Simulation summary

Formula	Space group	System	Method	Remark	Result
LiBiI4	Imma, No. 74	(001)-plane biaxial strain: +1%	r2SCAN	-	maximum first-shell Bi–neighbour separation r_max 3.128 Å; strain component in the direction normal to (001) -0.971 %
Bi2CoAlO6	Pmm2, No. 25	(001)-plane biaxial strain: -0.8%	rev-vdW-DF2	not the ground state	maximum first-shell Bi–neighbour separation r_max 2.321 Å; strain component in the direction normal to (001) 0.894 %
BiSeI	Pnma, No. 62	under uniaxial strain of -0.8% in the [010] direction	PBE+D3(BJ)	-	maximum first-shell Bi–neighbour separation r_max 2.858 Å; strain averaged over the two transverse directions 0.279 %
Ba2InBi	Amm2, No. 38	-	PBE	-	maximum first-shell Bi–neighbour separation r_max 3.175 Å
BiPd	Cmc21, No. 36	(100)-plane biaxial strain: +0.8%	PBEsol	-	maximum first-shell Bi–neighbour separation r_max 3.339 Å; strain component in the direction normal to (100) -1.156 %
AgBi2	Cmcm, No. 63	-	PBEsol	-	maximum first-shell Bi–neighbour separation r_max 3.458 Å
Ge2Bi2Te5	Cm, No. 8	under uniaxial strain of +1.5% in the [100] direction	r2SCAN	-	maximum first-shell Bi–neighbour separation r_max 3.468 Å
Bi2SbGaTe6	Cm	+0.5% biaxial strain in the (100) plane	rev-vdW-DF2	-	maximum first-shell Bi–neighbour separation r_max 3.299 Å; strain component in the direction normal to (100) -0.595 %
Bi3SbTe6	Pm, No. 6	(001)-plane biaxial strain: +1.5%	PBE+D3(BJ)	-	maximum first-shell Bi–neighbour separation r_max 3.257 Å; strain component in the direction normal to (001) -1.680 %
Bi3V3N8	Pm, No. 6	under uniaxial strain of +2.4% in the [100] direction	PBE	-	maximum first-shell Bi–neighbour separation r_max 2.357 Å; strain averaged over the two transverse directions -0.434 %
ZnBi	Pbca, No. 61	(001)-plane biaxial strain: +3%	PBEsol	-	maximum first-shell Bi–neighbour separation r_max 3.037 Å; strain component in the direction normal to (001) -2.959 %
CuBiSCl2	Cmcm, No. 63	under uniaxial strain of -2% in the [010] direction	PBE	-	maximum first-shell Bi–neighbour separation r_max 3.211 Å; strain averaged over the two transverse directions 0.502 %
FeBiI	Pmn21	-	PBEsol	-	maximum first-shell Bi–neighbour separation r_max 2.663 Å
Sb4Bi3Br3	C2/m	at 4 GPa	PBE	-	maximum first-shell Bi–neighbour separation r_max 3.136 Å; volumetric strain -14.05 %
Bi4S3Te3	Cm	+2.4% biaxial strain in the (100) plane	PBE+D3(BJ)	-	maximum first-shell Bi–neighbour separation r_max 3.277 Å; strain component in the direction normal to (100) -2.817 %
Pb2BiTaO6	Pmm2	at 1.5 GPa	rev-vdW-DF2	-	maximum first-shell Bi–neighbour separation r_max 2.347 Å; volumetric strain -2.602 %
Bi-IV	Cmce	-0.5% biaxial strain in the (001) plane	PBE	-	maximum first-shell Bi–neighbour separation r_max 3.774 Å; strain component in the direction normal to (001) 0.401 %
NbBi2O6	Pbca, No. 61	at 20 gigapascals	r2SCAN	-	maximum first-shell Bi–neighbour separation r_max 2.625 Å; volumetric strain -15.62 %
Bi2Sb2S3Te3	Cm, No. 8	under uniaxial strain of +1.5% in the [010] direction	PBE+D3(BJ)	-	maximum first-shell Bi–neighbour separation r_max 3.213 Å; strain averaged over the two transverse directions -0.501 %
Li3Al2Bi2	C2/m	+1% biaxial strain in the (010) plane	PBEsol	-	maximum first-shell Bi–neighbour separation r_max 2.998 Å; strain component in the direction normal to (010) -0.454 %
TiBi2S6	Fdd2, No. 43	-	PBE	-	maximum first-shell Bi–neighbour separation r_max 2.717 Å
SrCaCd4Bi4	P2/m, No. 10	(001)-plane biaxial strain: +1.5%	PBEsol	-	maximum first-shell Bi–neighbour separation r_max 3.406 Å; strain component in the direction normal to (001) -1.247 %
Ba4Zn2AsPBi2	Cm, No. 8	(001)-plane biaxial strain: +3%	PBE	-	maximum first-shell Bi–neighbour separation r_max 2.958 Å; strain component in the direction normal to (001) -1.856 %
Sr2BiTaO6	Amm2, No. 38	-	PBEsol	-	maximum first-shell Bi–neighbour separation r_max 2.345 Å